Computed values

Crystal  Case  Method  Remark  Result
hexagonal wurtzite Zn₀.₆₇Mg₀.₃₃O(0001) slab between the N-terminated (111) surfaces of two TiN electrodes shorted together  8 cation layers thick, ordered alloy with zigzag minority-cation chains, rock-salt TiN strained to match the film, abrupt single-domain model, interface with the polarization pointing away from it  r2SCAN+rVV10  not checked against measurements; the electrode is strained by up to 6.1%; an electrode reconstructed  areal density of contacts from the film's O to the electrode's Ti 11.0 per nm²; shortest length of contacts from the film's O to the electrode's Ti 2.00 Å; mean length of contacts from the film's O to the electrode's Ti 2.13 Å; areal density of contacts from the film's Zn to the electrode's Ti 7.3 per nm²; shortest length of contacts from the film's Zn to the electrode's Ti 2.76 Å; mean length of contacts from the film's Zn to the electrode's Ti 2.79 Å
polar Pca2_1 Hf₀.₅Zr₀.₅O₂(001) slab between the Ti faces of two TiN(111) electrodes shorted together  8 cation planes thick, ordered alloy, at -2% biaxial strain, rock-salt TiN strained to fit the film, abrupt single-domain model, polarization counted from cubic fluorite, at the interface that the polarization points toward  r2SCAN+rVV10  not checked against measurements; the film reconstructed here  areal density of contacts from the film's O to the electrode's Ti 21.0 per nm²; shortest length of contacts from the film's O to the electrode's Ti 2.01 Å; mean length of contacts from the film's O to the electrode's Ti 2.13 Å; areal density of contacts from the film's Zr to the electrode's Ti 14.5 per nm²; shortest length of contacts from the film's Zr to the electrode's Ti 2.87 Å; mean length of contacts from the film's Zr to the electrode's Ti 3.30 Å
a shorted capacitor of polar (Pca21) HfO2 (001) between Ti(0001) electrodes  8 cation planes thick, hcp Ti strained to fit the film, abrupt single-domain model, polarization counted from cubic fluorite, at the interface that the polarization points toward  r2SCAN+rVV10  not checked against measurements; the film reconstructed here  areal density of contacts from the film's O to the electrode's Ti 22.9 per nm²; shortest length of contacts from the film's O to the electrode's Ti 2.04 Å; mean length of contacts from the film's O to the electrode's Ti 2.12 Å; areal density of contacts from the film's Hf to the electrode's Ti 26.7 per nm²; shortest length of contacts from the film's Hf to the electrode's Ti 2.85 Å; mean length of contacts from the film's Hf to the electrode's Ti 3.22 Å
MFM capacitor of tetragonal (P4mm) KNbO₃ (001) with its TiC(001) top and bottom electrodes shorted  16 cation planes thick, ending in NbO2 below and KO above, rock-salt TiC strained to fit the film, abrupt single-domain model, polarized toward the top interface, at the interface that the polarization points toward  r2SCAN+rVV10  not checked against measurements; the electrode is strained by up to 8.1%  areal density of contacts from the film's O to the electrode's Ti 6.3 per nm²; shortest length of contacts from the film's O to the electrode's Ti 1.94 Å; mean length of contacts from the film's O to the electrode's Ti 1.94 Å; areal density of contacts from the film's K to the electrode's Ti 31.7 per nm²; shortest length of contacts from the film's K to the electrode's Ti 3.10 Å; mean length of contacts from the film's K to the electrode's Ti 3.41 Å
shorted metal-ferroelectric-metal structure of Pca2_1 Hf₀.₅Zr₀.₅O₂(111) with Ti(0001) as top and bottom electrodes  6 cation planes thick, ordered alloy, hcp Ti strained to fit the film, abrupt single-domain model, polarization counted from cubic fluorite, at the interface that the polarization points away from  r2SCAN+rVV10  not checked against measurements; the electrode is strained by up to 7.9%; an electrode reconstructed  areal density of contacts from the film's O to the electrode's Ti 15.5 per nm²; shortest length of contacts from the film's O to the electrode's Ti 1.94 Å; mean length of contacts from the film's O to the electrode's Ti 2.06 Å; areal density of contacts from the film's Zr to the electrode's Ti 17.7 per nm²; shortest length of contacts from the film's Zr to the electrode's Ti 3.02 Å; mean length of contacts from the film's Zr to the electrode's Ti 3.36 Å
polar Pca2_1 ZrO₂(001) slab between the Ti faces of two TiN(111) electrodes shorted together  8 cation planes thick, rock-salt TiN strained to fit the film, abrupt single-domain model, polarization counted from cubic fluorite, at the interface that the polarization points toward  r2SCAN+rVV10  not checked against measurements; the film reconstructed here  areal density of contacts from the film's O to the electrode's Ti 22.5 per nm²; shortest length of contacts from the film's O to the electrode's Ti 2.01 Å; mean length of contacts from the film's O to the electrode's Ti 2.15 Å; areal density of contacts from the film's Zr to the electrode's Ti 23.8 per nm²; shortest length of contacts from the film's Zr to the electrode's Ti 2.74 Å; mean length of contacts from the film's Zr to the electrode's Ti 3.24 Å